Computed values

PtSe4 (space group P2_1/c, no. 14), calculated at 600 K by r2SCAN+rVV10 → upper cut-off frequency enclosing 50% of the integrated spectral thermal conductivity κ(ω) for 100 nm grains 43 cm⁻¹, upper cut-off frequency enclosing 90% of the integrated spectral thermal conductivity κ(ω) for 100 nm grains 118 cm⁻¹
Y2GeO5 (space group C2/c, no. 15), calculated at 300 K by r²SCAN → upper cut-off frequency enclosing 50% of the integrated spectral thermal conductivity κ(ω) for 100 nm grains 67 cm⁻¹, upper cut-off frequency enclosing 90% of the integrated spectral thermal conductivity κ(ω) for 100 nm grains 229 cm⁻¹
Ba3Si6O12N2 (space group P-3, no. 147), calculated at 600 K by r²SCAN → upper cut-off frequency enclosing 50% of the integrated spectral thermal conductivity κ(ω) for 100 nm grains 106 cm⁻¹, upper cut-off frequency enclosing 90% of the integrated spectral thermal conductivity κ(ω) for 100 nm grains 614 cm⁻¹
SrSnGeO5 (space group C2/c), at 300 K by r²SCAN → upper cut-off frequency enclosing 50% of the integrated spectral thermal conductivity κ(ω) for 100 nm grains 89 cm⁻¹, upper cut-off frequency enclosing 90% of the integrated spectral thermal conductivity κ(ω) for 100 nm grains 266 cm⁻¹
Na4TlIn3O8 (space group R-3m), at 600 K by r²SCAN → upper cut-off frequency enclosing 50% of the integrated spectral thermal conductivity κ(ω) for 100 nm grains 74 cm⁻¹, upper cut-off frequency enclosing 90% of the integrated spectral thermal conductivity κ(ω) for 100 nm grains 221 cm⁻¹
AgAl3As2Te2 (space group P-4m2), at 600 K by r2SCAN+rVV10 → upper cut-off frequency enclosing 50% of the integrated spectral thermal conductivity κ(ω) for 100 nm grains 74 cm⁻¹, upper cut-off frequency enclosing 90% of the integrated spectral thermal conductivity κ(ω) for 100 nm grains 313 cm⁻¹
K2ZnTe2 (space group Ibam, no. 72), calculated at 300 K by r2SCAN+rVV10 → upper cut-off frequency enclosing 50% of the integrated spectral thermal conductivity κ(ω) for 100 nm grains 32 cm⁻¹, upper cut-off frequency enclosing 90% of the integrated spectral thermal conductivity κ(ω) for 100 nm grains 86 cm⁻¹
ZnMn2O4 (space group I41/amd), at 300 K by r2SCAN+U → upper cut-off frequency enclosing 50% of the integrated spectral thermal conductivity κ(ω) for 100 nm grains 97 cm⁻¹, upper cut-off frequency enclosing 90% of the integrated spectral thermal conductivity κ(ω) for 100 nm grains 330 cm⁻¹